Calculated properties

RbNF6 in R-3, No. 148 was studied in r2SCAN meta-GGA, where its electron effective mass equals 2.20 m_e. NbIBrCl2 in Immm, No. 71 was studied in r²SCAN+rVV10, where its electron effective mass equals 2.60 m_e. NaLi2I2Br in Cmc21, No. 36 was studied in r²SCAN+rVV10, where its electron effective mass equals 0.38 m_e. Within r2SCAN meta-GGA, Cd2GeSiP4 in I-4, No. 82 is found to have an electron effective mass of 0.32 m_e.